Simulation summary

| Compound | Symmetry | System | Theory | Remark | Result |
|---|---|---|---|---|---|
| TaN | P-6m2 | dissolved Cd, rich limits set by the pure elements or spontaneous vacancies, ignoring other compounds | PBEsol on r²SCAN geometries | the same calculation in r2SCAN missed its lab check; a structure wasn't relaxed in its final electronic state; may not be converged with the cell's size; this route is in doubt | equilibrium activation energy Q for diffusion via N vacancies in the Ta-rich limit, measured from its lowest-energy site 10.49 eV; N-rich equilibrium activation enthalpy of diffusion via V_N, with its most stable site as the zero of energy 18.49 eV |
| NbN | P-6m2 | dissolved Os, rich limits set by the pure elements or spontaneous vacancies, ignoring other compounds | PBEsol on r²SCAN geometries | the same calculation in r2SCAN missed its lab check; may not be converged with the cell's size; this route is in doubt | equilibrium activation energy Q for diffusion via N vacancies in the Nb-rich limit, measured from its lowest-energy site 7.16 eV; N-rich equilibrium activation enthalpy of diffusion via V_N, with its most stable site as the zero of energy 15.15 eV |